[r²SCAN (VASP)] Au [Fm-3m], La_Au at the ISF on the (111) plane, referenced to the corresponding site in the bulk crystal (remark: not checked against measurements): site energy (1.2 Å from the fault's middle, in hexagonal stacking) = -0.124 eV, site energy (3.6 Å from the fault's middle, in cubic stacking) = -0.054 eV, site energy (6.0 Å from the fault's middle, in cubic stacking) = -0.003 eV, site energy (10.7 Å from the fault's middle, in cubic stacking) = 0.002 eV
[r²SCAN+rVV10 on rescaled PBEsol geometries] Co [Fm-3m], copper impurity atom on the (111) facet, with respect to substitutional Cu on a mid-terrace top-layer Co site, unreconstructed stepped (332) surface with 11.3 Å wide terraces separated by close-packed, {111}-microfaceted B steps, one Cu every 7.3 Å along the step direction (remark: not checked against measurements): site energy (in place of a step-edge Co atom) = -0.34 eV, site energy (in place of a top-layer Co atom at the step's foot) = 0.20 eV, site energy (attached to the step as an adatom, with the extra Co atom at the bulk's energy) = 0.00 eV, site energy (as an adatom on the terrace, with the extra Co atom at the bulk's energy) = 0.53 eV
[r²SCAN (VASP)] BP [F-43m], Sn_P at the (111) CTB, rotation twin, q = -1, ΔE = E(defect at twin) − E(defect in bulk on the polar fault's lower-energy side) (remark: not checked against measurements; uncertain by about 0.005 eV from the potential step across the fault): site energy (1.0 Å from the fault's middle towards the cation face, in hexagonal stacking) = -0.164 eV, site energy (1.6 Å from the fault's middle towards the anion face, in cubic stacking) = -0.032 eV, site energy (3.6 Å from the fault's middle towards the cation face, in cubic stacking) = 0.004 eV, site energy (4.3 Å from the fault's middle towards the anion face, in cubic stacking) = 0.051 eV, site energy (6.9 Å from the fault's middle towards the anion face, in cubic stacking) = 0.047 eV
[RPBE on rescaled PBEsol geometries] Cu [Fm-3m], gold impurity atom on the (100) facet, unreconstructed vicinal (9 -1 1) surface, steps along [011], terrace width 11.4 Å, one Au per 7.6 Å of step length, relative to Au substituting for a surface-layer Cu atom at the terrace center (remark: not checked against measurements): site energy (in place of a step-edge Cu atom) = -0.07 eV, site energy (in place of a top-layer Cu atom at the step's foot) = 0.10 eV, site energy (attached to the step as an adatom, with the extra Cu atom at the bulk's energy) = 0.09 eV, site energy (as an adatom on the terrace, with the extra Cu atom at the bulk's energy) = 0.34 eV
[r²SCAN+rVV10 on rescaled PBEsol geometries] Ir [Fm-3m], copper impurity atom on the (111) facet, with respect to substitutional Cu on a mid-terrace top-layer Ir site, unreconstructed stepped (332) surface with 12.5 Å wide terraces separated by close-packed, {111}-microfaceted B steps, one Cu every 8.1 Å along the step direction (remark: not checked against measurements): site energy (in place of a step-edge Ir atom) = -0.49 eV, site energy (in place of a top-layer Ir atom at the step's foot) = 0.42 eV, site energy (attached to the step as an adatom, with the extra Ir atom at the bulk's energy) = -0.32 eV, site energy (as an adatom on the terrace, with the extra Ir atom at the bulk's energy) = 0.33 eV
[HSE06 on r²SCAN geometries (VASP)] CdSe [P63mc], I on Se's site at the I2 stacking fault on (0001), charge +1, relative to its site in the bulk on the polar fault's lower-energy side (remark: not checked against measurements; uncertain by about 0.01 eV from the potential step across the fault): site energy (0.4 Å from the fault's middle towards the anion face, in cubic stacking) = 0.012 eV, site energy (3.1 Å from the fault's middle towards the cation face, in cubic stacking) = 0.043 eV, site energy (4.0 Å from the fault's middle towards the anion face, in hexagonal stacking) = -0.004 eV
[HSE06 on r²SCAN geometries (VASP)] SiC [P63mc], substitutional O on the Si site at the (3,1) single Shockley stacking fault on the (0001) plane, 4H host, Zhdanov sequence running toward the Si-terminated surface, 0 charge state, energy zero at its bulk hexagonal site (remark: not checked against measurements): site energy (0.9 Å from the fault's middle towards the anion face, in cubic stacking) = 0.006 eV, site energy (1.6 Å from the fault's middle towards the cation face, in hexagonal stacking) = -0.011 eV, site energy (4.1 Å from the fault's middle towards the cation face, in hexagonal stacking) = -0.011 eV
[r²SCAN (VASP)] InP [F-43m], interstitial lithium at an intrinsic stacking fault on the (111) plane, charge q = +1, vs. its ground-state bulk site on the polar fault's lower-energy side (remark: not checked against measurements; uncertain by about 0.005 eV from the potential step across the fault): site energy (1.3 Å from the fault's middle towards the anion face, beside 3 P) = 0.205 eV, site energy (1.6 Å from the fault's middle towards the anion face, beside 4 P and 1 In) = 0.576 eV, site energy (2.1 Å from the fault's middle towards the cation face, beside 3 P) = 0.193 eV, site energy (4.7 Å from the fault's middle towards the cation face, beside 4 In and 6 P) = 0.510 eV, site energy (4.7 Å from the fault's middle towards the anion face, beside 4 P) = 0.023 eV, site energy (5.6 Å from the fault's middle towards the cation face, beside 4 P) = -0.001 eV
[r²SCAN (VASP)] C [Fd-3m], As_C at the ISF on the (111) plane, q = 0, incl. its charge carrier as under heavy doping, this site minus the bulk site (remark: not checked against measurements): site energy (0.3 Å from the fault's middle, in hexagonal stacking) = -0.253 eV, site energy (1.8 Å from the fault's middle, in hexagonal stacking) = -0.106 eV, site energy (2.3 Å from the fault's middle, in cubic stacking) = -0.007 eV, site energy (3.9 Å from the fault's middle, in cubic stacking) = 0.123 eV, site energy (10.1 Å from the fault's middle, in cubic stacking) = 0.002 eV
[RPBE on rescaled PBEsol geometries] Mo [Im-3m], solute Sb on the (110) surface, unreconstructed, with the step along [1-11], on the vicinal (5 4 -1) surface with terraces 11.5 Å wide, one Sb per 8.1 Å of step, relative to Sb in place of a top-layer Mo atom in the terrace's middle (remark: not checked against measurements; the guest largely left this site as it relaxed): site energy (in place of a top-layer Mo atom at the step's foot) = 1.31 eV